Simulation summary

Within ωB97M-V//ωB97X-D3(BJ), the gas-phase dissociative ionization e⁻ + EtCHO → CH2CHO⁺ (rearranged) + CH3 + 2 e⁻ (parent molecule: propanal) is found to have a 0 K thermochemical threshold energy of 12.58 eV.
the reaction HN(CH3)2* → N(CH3)2* + H* on Si-terminated IrSi(011) (axes b < a < c) was studied in RPBE//rev-vdW-DF2 (remark: not checked against measurements), where its ΔE of reaction with adsorbates at infinite separation equals 0.18 eV.